{"formula": "CuAu-ordered GaAlAs2", "xc": "r2SCAN", "band gap's slope at 300 K (by thermal expansion) [meV/K]": -0.05, "band gap's zero point shift (by thermal expansion) [meV]": -14, "band gap's shift at 300 K (by thermal expansion) [meV]": -20}
{"formula": "LaPtGa6", "sg": "P4/mmm, No. 123", "xc": "r2SCAN", "resistivity rise at 300 K [% per K]": 0.35, "resistivity at 77 K [μΩ cm]": 4.1, "resistivity of 8nm wire along best of three axes at 300 K [μΩ cm]": 35, "current weighted mean free path at 300 K [nm]": 8.7, "Drude lifetime at 300 K [fs]": 9.7, "electronic thermal conductivity by Wiedemann Franz at 300 K [W/(m K)]": 33}
{"formula": "LiSb2F7", "sg": "Pnma", "xc": "r2SCAN+rVV10", "rms displacement along one axis at 0 K (Li) [Å]": 0.085, "rms displacement along one axis at 0 K (Sb) [Å]": 0.039, "rms displacement along one axis at 0 K (F) [Å]": 0.071}
{"formula": "ZrVSi2O7", "sg": "C2", "case": "at 300 K", "xc": "r2SCAN+U", "lattice thermal conductivity [W/(m K)]": 7.5, "isotopically pure lattice thermal conductivity [W/(m K)]": 7.6, "lattice thermal conductivity in 100 nm grains [W/(m K)]": 4.8, "lattice thermal diffusivity [mm²/s]": 3.2, "isochoric heat capacity [MJ/(m³ K)]": 2.37, "heat capacity weighted anharmonic linewidth percent of frequency": 1.9}
{"formula": "SrSnSeS", "sg": "Pmm2", "case": "electrons", "xc": "r2SCAN with spin–orbit coupling", "remark": "The undoped crystal's own electrons and holes change the coefficient by 10 μV/K or more up to 10¹⁸ per cm³ at 600 K and up to 10¹⁹ at 900 K, and the second set's often at heavier doping and lower temperature too. Those values, of which some even have their sign reversed, hang on the gap, and on giving electrons and holes the same relaxation time. r2SCAN usually makes a gap too narrow. HSE06 gives these bands a gap of 0.47 eV", "Seebeck coefficient at 300 K (doping 1e+18 per cm³) [μV/K]": -320, "Seebeck coefficient at 300 K (doping 1e+19 per cm³) [μV/K]": -136, "Seebeck coefficient at 300 K (doping 1e+20 per cm³) [μV/K]": -50}
{"formula": "C4H7InO5", "sg": "Cmcm, No. 63", "case": "electron transport", "xc": "r2SCAN with spin–orbit coupling", "highest power factor over relaxation time (300 K) [×10¹⁰ W/(m K² s)]": 3.6, "highest power factor over relaxation time (600 K) [×10¹⁰ W/(m K² s)]": 8.7, "highest power factor over relaxation time (900 K) [×10¹⁰ W/(m K² s)]": 13}
{"formula": "CuAlTeSe", "sg": "Cc, No. 9", "xc": "r2SCAN", "largest shear thickness coupling k2 [%]": 0.0, "largest clamped film e31f [C/m²]": 0.05, "largest harvesting figure [GPa]": 0}
{"formula": "calcium zinc oxysulfide", "sg": "Pnma, No. 62", "xc": "r2SCAN", "highest phonon frequency [cm-1]": 613, "highest longitudinal phonon frequency at gamma [cm-1]": 613, "mean phonon frequency [cm-1]": 254, "Debye temperature of the mean phonon frequency [K]": 487, "widest phonon gap [cm-1]": 70, "zero point energy [meV/atom]": 47.2}
{"formula": "MgSe2", "sg": "Pnnm, No. 58", "case": "T = 300 K", "xc": "r2SCAN", "lattice thermal conductivity [W/(m K)]": 6.7, "isotopically pure lattice thermal conductivity [W/(m K)]": 7.1, "lattice thermal conductivity in 100 nm grains [W/(m K)]": 4.7, "lattice thermal diffusivity [mm²/s]": 4.0, "isochoric heat capacity [MJ/(m³ K)]": 1.67, "heat capacity weighted anharmonic linewidth percent of frequency": 1.7}
{"formula": "MgIrF6", "sg": "R-3, No. 148", "xc": "r2SCAN and HSE06", "highest polar longitudinal frequency [cm-1]": 679}
{"formula": "Mg30MnFeO32", "sg": "Pmmm", "xc": "r2SCAN+U", "remark": "without LO-TO splitting", "top optical phonon [cm⁻¹]": 633}
{"formula": "Tb4N2Se3", "sg": "C2/m", "case": "at 600 K", "xc": "r2SCAN", "cubic forces at classical thermal displacements percent of harmonic": 21, "four phonon percent of heat carrying phonons scattering": 18, "tunnelling percent of conductivity": 6}
{"formula": "InSeF", "sg": "C2/m, No. 12", "case": "p-type conduction", "xc": "HSE06 with spin–orbit coupling", "Seebeck coefficient at 600 K (doping 1e+18 per cm³) [μV/K]": 656, "Seebeck coefficient at 600 K (doping 1e+19 per cm³) [μV/K]": 458, "Seebeck coefficient at 600 K (doping 1e+20 per cm³) [μV/K]": 264, "Seebeck coefficient at 600 K (doping 1e+21 per cm³) [μV/K]": 85}
{"formula": "SrYCuTe2S", "sg": "Cmcm, No. 63", "xc": "r2SCAN with spin–orbit coupling", "remark": "The undoped crystal's own electrons and holes change the coefficient by 10 μV/K or more up to 10¹⁸ per cm³ at 900 K, and the second set's often at heavier doping and lower temperature too. Those values hang on the gap, and on giving electrons and holes the same relaxation time. r2SCAN usually makes a gap too narrow. HSE06 gives these bands a gap of 1.04 eV", "undoped Seebeck coefficient with scattering by density of states (600 K) [μV/K]": -230, "undoped Seebeck coefficient with scattering by density of states (900 K) [μV/K]": -225}
{"formula": "Sn4As3", "sg": "R-3m, No. 166", "xc": "r2SCAN+rVV10", "percent change of axes for 1 percent of volume (a)": 0.27, "percent change of axes for 1 percent of volume (c)": 0.46}
{"formula": "CuPtWO6", "sg": "Pc, No. 7", "xc": "r2SCAN", "mean on site force constant (Cu) [N/m]": 169, "mean on site force constant (Pt) [N/m]": 671, "mean on site force constant (W) [N/m]": 526, "mean on site force constant (O) [N/m]": 249}